DFT results

hexagonal wurtzite Zn$_{0.67}$Mg$_{0.33}$O(0001) slab between the Ti-terminated (111) surfaces of two TiN electrodes shorted together, monodomain ordered-alloy slab of 8 cation planes, minority cations forming zigzag chains, NaCl-structure TiN strained to be commensurate with the slab by r²SCAN+rVV10 (remark: not checked against measurements) → lowest eigenvalue of the in-plane strain tensor of the electrode matched to the film (tension positive) -6.1 %, principal strain ε$_{max}$ of the electrode constrained to the film lattice (negative if compressive) -6.1 %
m-ZrO$_{2}$ (space group P21/c) with substitutional Y at 6.25% and Gd at 6.25% of cation sites plus charge-compensating vacancies at 3.12% of O sites, σ = 0, single SQS configuration, Zr$_{28}$Y$_{2}$Gd$_{2}$O$_{62}$ by HSE06 on r²SCAN+rVV10 geometries (remark: not checked against measurements; 4f levels left out) → calculated band-gap energy (counting any defect levels) 5.1 eV
amorphous form of InGaZnO$_{4}$, O atom (bonded to 2 In, 1 Ga and 1 Zn; 3.68 Å from the defect) at interstitial H (charge -1; as H on metal; nearest metals Zn at 1.7 Å, Ga at 1.9 Å, In at 3.0 Å, In at 3.3 Å and Zn at 3.4 Å) by r²SCAN (remark: such values missed their lab check; a learned potential made the glass; usually not the lowest form at this charge) → C_Q (e²qQ/h) of ¹⁷O 3.25 MHz, electric field gradient asymmetry parameter 0.84
CoSi2 in Fm-3m, fluorite-type structure, in tension along [111], other stresses relaxed by r²SCAN → volume change at 1% tensile strain 0.4 %, volume change at 2.5% tensile strain 1.1 %, volume change at 5% tensile strain 2.1 %, volume change at 7.5% tensile strain 2.8 %, volume change at 8.8% tensile strain 3.1 %
Cu in Fm$\bar{3}$m, free-standing 0.62 nm thick (111) film, slab of 3 atomic layers, ordered Cl adlayer (9 atoms/nm²) on the top surface, 300 K, transport along [10$\bar{1}$] by r²SCAN (remark: not checked against measurements; the adsorbed atoms are so close that they probably repel and overlap) → ballistic-limit G/W (chemical potential shift Δμ = -0.2 eV) 7.23 G₀/nm, ballistic-limit G/W (chemical potential shift Δμ = -0.1 eV) 7.23 G₀/nm, ballistic-limit G/W (chemical potential shift Δμ = +0.1 eV) 7.66 G₀/nm, ballistic-limit G/W (chemical potential shift Δμ = +0.2 eV) 8.14 G₀/nm
arsenic-doped 2H-MoS$_{2}$ (P63/mmc) at a doping concentration of 2.3×10²¹ cm⁻³ (6.25% of S sites), bulk layered material, ordered neutral dopants, lattice constants fixed at pristine r2SCAN+rVV10 values, SOC neglected by HSE06 on r²SCAN+rVV10 geometries (remark: not checked against measurements; the band is ill-defined at some k-points; the mass is rough, as the band is strongly mixed) → band velocity renormalization v/v$_{undoped}$ at the Fermi surface (corrected for Brillouin-zone folding) 0.96
gas-phase dissociative ionization e⁻ + nPr → CH3CH2CH + H⁺ + 2 e⁻, parent molecule: propyl radical by r²SCAN-D4//ωB97X-D3(BJ) (remark: not checked against measurements; a ground state's spin is unsure) → thermodynamic threshold (T = 0 K) 18.08 eV
OH-terminated amorphous SiO$_{2}$ (4.1 OH nm⁻²), reaction WF6 → WF5* + F* at a full inhibitor layer of (dimethylamino)trimethylsilane (bound by SiMe3(NMe2) + H* → SiC3H9* + C2H7N; 2.8 per nm²), less one molecule per cell,, in-plane cell area 1.45 nm², pressure of the gas 10 Pa by transition-state theory on HSE06-D3(BJ)//r²SCAN+rVV10 (remark: not checked against measurements; an unconfirmed saddle; one patch of a glass that a learned potential made; the product can fall back, so it assumes a further step that takes 1 s; the slab has a lower form; with estimated vibrations) → log10 of the site-normalised net rate (s⁻¹) at 250 °C, parallel reactions not considered -8.0, log10 of the site-normalised net rate (s⁻¹) at 400 °C, parallel reactions not considered -9.4, log10 of the site-normalised net rate (s⁻¹) at 550 °C, parallel reactions not considered -10.3
amorphous Ta2O5, reaction Ta-O + H2 → Ta-H + H-O of one molecule with one Ta-O bond, lowest found in a search over such bonds by PBE0-D3(BJ) on r²SCAN+rVV10 geometries (remark: barely checked against measurements; a learned potential made the glass; probably about 0.2 eV too low, to judge by coupled cluster on molecules; the search is unsure in glasses with a metal; reducing the cations instead may be far more favourable; the attacked bond doesn't fully break) → E$_{TS}$ (vs. free gas + empty glass) 0.65 eV
O-covered Ir(111) (0.25 ML, fcc sites, 2×2), surface Ir atom (bonded to 9 Ir, and to F of the adsorbate; 1.2 Å below the adsorbate-free surface's top heavy atom) beside intact adsorbed ClF3, surface concentration Γ = 0.98 nm⁻² by RPBE ΔSCF on r²SCAN+rVV10 geometries (remark: its lab check passed, but had no case like this; partly dissociated, with a bond stretched by over 18%; at best metastable, as a reacted form is lower) → Ir 4f7/2 BE (vs. E$_{F}$, one-point calibration to experiment) 60.59 eV, Ir 4f7/2 core-level shift with respect to the substrate line -0.22 eV
an adatom of I on free-standing monolayer h-BN by r²SCAN+rVV10 (remark: not checked against measurements) → binding energy of the free neutral atom to the sheet (positive if bound) 0.39 eV
amorphous mixed oxide of indium, gallium and zinc in the atomic proportions 10:1:1, In atom (bonded to 5 O at 2.04 to 2.25 Å), quenched sample no. 4, free of defects by LAK on r²SCAN geometries (remark: such values missed their lab check, which had only other elements; a learned potential made the glass) → ¹¹⁵In quadrupolar coupling constant C_Q 387 MHz